First-principles data

Calculations on InGa2P3 [I-4m2, #119] ((001) biaxial strain, ε = +2.4%) with PBEsol yield a calculated smallest direct gap of 0.956 eV.